Calculated properties

Within r2SCAN meta-GGA, gold diffusion via vacancies in Ta2AlC [P6_3/mmc, No. 194] (substitutional on the Al site, paired with V_Al) is found to have a m_Au at the TS of 0 μ_B, a transition-state relaxation volume of 4.5 Å^3, a d_min(Au-Ta) at the TS of 2.84 angstrom and a d_min(Au-Al) at the TS of 2.92 angstrom.